* ZrTiMn2Co2 (Imm2, no. 44), m/n superlattice, m = 1, n = 1: DFT (r2SCAN) (remark: doubtful: it relaxed to a cell whose proportions differ from the given one's by over 8%) net moment 1.04 μB/atom
* Pd2Pt2CoNi (P21/m), 2 + 2 superlattice: DFT (PBEsol) net moment 0.68 μB/atom
* TbYCuInC (Pmm2, no. 25), m/n superlattice, m = 2, n = 2: DFT (r2SCAN) net moment 1.23 μB/atom
* Zr2Mn2Co2SnPb (P-4m2, no. 115), m/n superlattice, m = 1, n = 1: DFT (r2SCAN) (remark: not the ground state; doubtful: the cells may be in different spin or electronic states, so their differences needn't come from the stated change) net moment 1.13 μB/atom
* Mn2Co2Pt2AlGa (Pmn21, no. 31), m/n superlattice, m = 2, n = 2: DFT (PBEsol) net moment 1.25 μB/atom
* Mn2Ga2Se5, sheet: DFT (r2SCAN) (remark: not the ground state) net moment 1.11 μB/atom
* TiCu2Al (P4/mmm, no. 123): DFT (r2SCAN) net moment 0.24 μB/atom
* RbNdS2 (R-3m, no. 166): DFT (PBEsol) net moment 0.75 μB/atom
* HfZrFe7 (C2/m, no. 12), m/n superlattice, m = 2, n = 2: DFT (r2SCAN) net moment 1.67 μB/atom
* FeCo2Ni2Pt (Amm2, no. 38), m/n superlattice, m = 1, n = 1: GAM net moment 1.36 μB/atom
* TaTiCo6 (P4/nmm, no. 129), m/n superlattice, m = 2, n = 2: DFT (PBEsol) (remark: doubtful) net moment 0.48 μB/atom
* Zr4CoRh (P4/mmm, no. 123), m/n superlattice, m = 1, n = 1: DFT (r2SCAN) net moment 0.20 μB/atom
* Ni4Au (Immm): rVV10 net moment 0.43 μB/atom
* TiNbCo4 (F-43m, no. 216), m/n superlattice, m = 1, n = 1: WC net moment 0.23 μB/atom
* HfTiCl6 (P-31m, no. 162): rev-vdW-DF2 (remark: doubtful: the k-mesh, or the interpolation on it, may be too coarse) net moment 0.07 μB/atom
* MnCoZn2 (P4/mmm, no. 123): hybrid DFT (HSE06) net moment 1.39 μB/atom
* Fe3CuBi2Sb2Te4 (P1, no. 1), m/n superlattice, m = 2, n = 2: DFT (r2SCAN) (remark: not the ground state) net moment 0.74 μB/atom
* Ti3Mn3O (P31m), 1 + 1 superlattice: DFT (r2SCAN) net moment 1.19 μB/atom
* Fe3Pd2Pt2Ni (I4mm, no. 107), m/n superlattice, m = 1, n = 1: rVV10 net moment 1.39 μB/atom
* CaMnAsH (P4/nmm, no. 129): SCAN+rVV10 net moment 0.58 μB/atom
* Ti2AgAu (Pmm2, no. 25), m/n superlattice, m = 3, n = 3: DFT (PBEsol) net moment 0.24 μB/atom
* CrFeNi8 (P4/n, no. 85), m/n superlattice, m = 2, n = 2: DFT (r2SCAN) net moment 1.11 μB/atom
* TiCo (Pm-3m): AM05 net moment 0.20 μB/atom
* Mo3MnIn2C2 (P3m1, no. 156): HLE17 net moment 0.27 μB/atom
* PdNi2 (P-3m1, no. 164): DFT (PBEsol) net moment 0.56 μB/atom
* LuScMn2Ru2Si4 (C222, no. 21): DFT (PBEsol) net moment 0.53 μB/atom
* Ir3PtCoNi (Pm), 1 + 1 superlattice: vdW-DF-cx net moment 0.47 μB/atom
* NiAuAg2 (R3m, no. 160): DFT-LDA net moment 0.04 μB/atom
* Ir2Co3Ni3 (Pmm2, no. 25), m/n superlattice, m = 1, n = 1: r2SCAN+rVV10 net moment 1.15 μB/atom
* CeAgGe (P63mc, no. 186): DFT (PBEsol) net moment 0.33 μB/atom
* FeCl2, sheet, 2L, θ = 0°, Cl aligned over a deeper Cl atom: DFT-LDA net moment 1.33 μB/atom
* Gd4BiSbO4 (P4/mmm, no. 123), m/n superlattice, m = 1, n = 1: SOGGA net moment 2.79 μB/atom